DFT results

Formula  Space group  System  Functional  Remark  Result
PbHg3SeTe3  P4/mmm  at 1.5 GPa  optB86b-vdW  doubtful  density of states within about 0.2 eV of the Fermi level 0.446 states/eV per atom
GeSiCSn  Pmm2, No. 25  -  DFT-PBEsol  -  density of states within about 0.2 eV of the Fermi level 0.267 states/eV per atom; mean Fermi velocity 8.320 10⁵ m/s
RuZrBa2O6  C2/m, No. 12  -  DFT-PBE  doubtful  density of states within about 0.2 eV of the Fermi level 0.182 states/eV per atom; spin polarisation near the Fermi level -45.22 %
MnCrLa2S6  Fm-3m, No. 225  same cell size and shape as La2TiMnS6  DFT (LDA)  -  density of states within about 0.2 eV of the Fermi level 0.322 states/eV per atom; spin polarisation near the Fermi level 67.83 %; largest spin moment on one atom 3.510 μB
MoTiSi2  Pmm2, No. 25  -  DFT (LDA)  -  density of states within about 0.2 eV of the Fermi level 0.461 states/eV per atom; mean Fermi velocity 5.184 10⁵ m/s
GdRh3B  Pm-3m  -3.6% uniaxial strain along [001], other dimensions held  DFT-r2SCAN  -  density of states within about 0.2 eV of the Fermi level 0.505 states/eV per atom; spin polarisation near the Fermi level 9.84 %; largest spin moment on one atom 6.826 μB
rock-salt InP  Fm-3m  on the lattice of InAs  DFT (LDA)  -  density of states within about 0.2 eV of the Fermi level 0.619 states/eV per atom; mean Fermi velocity 7.108 10⁵ m/s
Ti3Nb2N5  I4/mmm, No. 139  same cell size and shape as Hf2Ti3N5  DFT-PBEsol  -  density of states within about 0.2 eV of the Fermi level 0.449 states/eV per atom